Simulation summary

r2SCAN+rVV10 predicts that the band of the Si-O stretch of OH bonded to Si (mixed with the bend of OH bonded to Si; motion of the slab's own bonds; the higher in wavenumber of 2 such; one mode per cell) at the reacting site before the step O-MoOCl3* + H2S → O-MoOCl2(SH)* + HCl (earlier: MoOCl4 binds at O-H and loses Cl as HCl) on α-cristobalite SiO2(101) with a single-silanol density of 4.9 nm⁻² (cell covering 1.6 square nanometres) (remark: not checked against measurements) has an infrared intensity (per cell, field normal to the surface) of 13 km/mol.